Computed values

| compound | symmetry | measured | theory | remark | result |
|---|---|---|---|---|---|
| Fm-3m barium fluoride (111)/P6_3/mmc SrCuAs(11-20), lattice match 2 | - | - | r2SCAN+rVV10 | - | ideal work of separation 0.738 J m-2; shortest nearest-neighbor distance across the interface 2.12 angstrom; interface dipole -0.951 eV |
| Fd-3m silicon(100)/Pnma antimony trisulfide (100) | - | - | r2SCAN+rVV10 | - | ideal work of separation 1.82 J m-2; shortest nearest-neighbor distance across the interface 2.23 angstrom; interface dipole 0.535 eV |
| Ruddlesden-Popper Ba2SnO4 | I4/mmm | Ba2SnO4 (I4/mmm): density = 6.4 g/cm³ (nanostructure, experimental, nanocrystalline powder, hydrostatic in toluene) | r2SCAN | - | density ρ 6.60 g/cm3; energy relative to competing phases -30 meV per atom; cohesive energy per atom 5.28 eV atom⁻¹ |
| Mg2Si2AsP3 | C2 | - | r2SCAN | - | atomic volume 21.4 Å3/atom |
| Fm-3m Ag(111) on I4/mmm Ca2ZnN2(001) | - | - | r2SCAN+rVV10 | this method failed a lab check: work of separation | ideal work of separation 0.886 J m-2 |
| Fm-3m Ag(111) on P63mc MgTe(10-10) | - | - | r2SCAN+rVV10 with HSE06 band edges | this method failed a lab check: a barrier's change between two metals on one substrate | electron injection barrier 1.51 eV; hole injection barrier 1.60 eV |
| Pnnm osmium diphosphide (001) grown on Cmcm tantalum(V) nitride (001) | - | - | r2SCAN+rVV10 with HSE06 band edges | - | Ev(OsP2) - Ev(Ta3N5) 1.44 eV; Ec(OsP2) - Ec(Ta3N5) 0.581 eV |
| R-3m copper indium oxide (01-12)/P6_3cm gadolinium indate (10-10) | - | - | r2SCAN+rVV10 | - | ideal work of separation 1.23 J m-2; shortest nearest-neighbor distance across the interface 2.09 angstrom; interface dipole 1.11 eV |
| In2AlP3 | I-4m2 | - | derived from HSE06 and from an estimate of the branch point (r2SCAN+rVV10) | - | shifted charge neutrality level (CNL) relative to the CBM -1.396 eV |
| Cmcm NiB(110) on P63/mmc MnTe(0001), fit 3 | - | - | r2SCAN+rVV10 with HSE06 band edges | this method failed a lab check: a barrier's change between two metals on one substrate | electron injection barrier 1.02 eV; hole injection barrier 0.0464 eV |
| F-43m ZnSe(110) on P42/nmc Zn3P2(100), fit 2 | - | - | r2SCAN+rVV10 with HSE06 band edges | - | Ev(ZnSe) - Ev(Zn3P2) -0.925 eV; Ec(ZnSe) - Ec(Zn3P2) 0.245 eV |
| Fm-3m nickel disilicide (110)/Pnma Ca3AsN(100) | - | - | r2SCAN+rVV10 | this method failed a lab check: work of separation | ideal work of separation 0.981 J m-2 |